Calculated properties

crystal & symmetry & case & theory & remark & magnetic moment per atom [μB/atom] \\
\hline
Fe4N3 & I4/mmm & spins alternating (110) planes & r2SCAN meta-GGA & - & 0.02 \\
PrNi$_5$ & P6/mmm & biaxially strained by +0.8% in the (0001) plane & GGA-PBEsol & doubtful & 0.05 \\
RuCo8 & I4/mmm & on the lattice of RuIr8 & r2SCAN meta-GGA & - & 1.95 \\
NaMoGa$_2$F$_6$ & Fm-3m & - & PBEsol+SOC & - & 0.30 \\
MnCdGe$_2$As$_4$ & I-4 & - & DFT-LDA & - & 0.61 \\
Cu2FeAlO4 & P-3m1 & +1% biaxial strain in the (10-10) plane & HSE06 hybrid DFT & - & 0.12 \\
URh2Ge2 & I4/mmm & - & HSE06 hybrid DFT & - & 0.00 \\
HfVF$_6$ & I4/mmm & - & GGA-PBEsol & - & 0.00 \\
HfCr$_2$TiN$_2$ & Pm & - & WC & - & 0.25 \\
C$_4$H$_{12}$I$_2$CuN$_{20}$ & P4nc & - & PBEsol+D3(BJ) & - & 0.03 \\
GdCoSn$_2$ & Cmmm & cell parameters taken from GdCoGa$_2$ & GGA-PBEsol & - & 1.76 \\
Sc$_6$MnGeN & F-43m & - & r2SCAN meta-GGA & - & 0.26 \\
MnGeS$_3$ & Cmcm & - & HSE06 hybrid DFT & - & 0.81 \\
tetragonal Ga2Au2Ce & I4/mmm, #139 & - & HSE06 hybrid DFT & - & 0.20 \\
VTaCoSi$_2$ & I-4m2 & - & r2SCAN meta-GGA & - & 0.83 \\
Co$_7$Al & Fm-3m & - & r2SCAN meta-GGA & - & 1.45 \\